Calculated properties

At the GGA-PBEsol level, a (110) slab of cubic AlAs (8.0 Å film) shows a surface energy of 0.80 J/m².
At the GGA-PBEsol level, the (001) surface of Pt8Ge [I4/mmm] (7.9 Å film) shows a surface energy of 1.97 J/m².
According to GGA-PBEsol, a (110) slab of ZrPd2In [P4/mmm, No. 123] (4.8 Å film) has a surface energy of 1.16 J/m².
At the r²SCAN level, a (100) slab of AgCd2GaSe4 [I-42m, No. 121] (15.0 Å film) shows a surface energy of 0.57 J/m².
According to GGA-PBEsol, a (100) slab of ScAuAg [P4/nmm, No. 129] (5.3 Å film) has a surface energy of 1.73 J/m².
At the WC level, a (110) slab of ZrRuIn [Cmcm, No. 63] (8.1 Å film) (remark: doubtful: it includes the strain energy of another functional's geometry) shows a surface energy of 1.84 J/m².
At the vdW-DF-cx level, a (100) slab of orthorhombic YInO3 (11.6 Å film) (remark: doubtful: it includes the strain energy of another functional's geometry) shows a surface energy of 1.45 J/m².
At the GGA-PBEsol level, a (010) slab of Na2HgF4 [C2/m, No. 12] (8.5 Å film) shows a surface energy of 0.41 J/m².
At the PET-MAD-S 1.6 (machine-learned potential) level, a (100) slab of BZrN2Cl [I-4m2, No. 119] (5.9 Å film) shows a surface energy of 0.75 J/m².
According to TM, a (001) slab of Ti2Mo [I4/mmm, No. 139] (4.7 Å film) (remark: doubtful: it includes the strain energy of another functional's geometry) has a surface energy of 1.83 J/m².
According to HSE, the (10-11) surface of KSnF3 [R-3] (5.3 Å film) has a surface energy of 0.23 J/m².
According to GGA-PBEsol, a (110) slab of Rh5AgIn4 [P4/mmm, No. 123] (9.0 Å film) has a surface energy of 1.47 J/m².
According to r²SCAN, a (11-20) slab of BaPdAs [P-6m2, No. 187] (8.6 Å film) has a surface energy of 0.85 J/m².
At the HISS level, a (11-20) slab of Li2YO6I [R-3, No. 148] (10.3 Å film) (remark: doubtful: it includes the strain energy of another functional's geometry) shows a surface energy of 1.61 J/m².
According to PET-OMat-S+D3(BJ) (machine-learned potential), a (110) slab of chalcopyrite GaAlAs2 (6.0 Å film) has a surface energy of 0.92 J/m².
According to PET-OMat-S (machine-learned potential), a (100) slab of YMn2B2 [I4/mmm, No. 139] (6.9 Å film) has a surface energy of 2.05 J/m².